Simulation summary

With PBEsol, we obtain for cubic Sr3MgGe2 (Pn-3m) an enthalpy of formation of -0.38 eV per atom.

With r²SCAN, we obtain for chalcopyrite CdSnSb2 (remark: without LO-TO splitting) a maximum zone-center phonon frequency (no LO-TO splitting) of 180 cm^-1.

Calculations on orthorhombic Ta2PtPd (Cmmm) (+1% biaxial strain parallel to (001)) with r²SCAN yield a frequency of the lowest Γ-point optical mode (negative values denote imaginary frequencies) of 59.00 cm^-1.

Calculations on Ca2AuSb (P4/mmm) with PBEsol yield a bulk modulus B of 51 GPa.

Calculations on monoclinic PbMg4Te2Se3 (Cm) with HSEsol+SOC yield a volume per atom of 30.3 Å³ per atom.

With HSE06, we obtain for trigonal TiCo2ZnGe2 (P-3m1) (remark: doubtful: it includes the strain energy of another functional's geometry) an enthalpy of formation of -0.09 eV per atom.

With LAK, we obtain for trigonal MoTaSnSe6 (P3m1) a N(E) within ~0.2 eV of EF of 0.366 states/eV per atom.

With r2SCAN+rVV10, we obtain for monoclinic Ag2Sb2O7 (C2/m) a volume per atom of 14.0 Å³ per atom.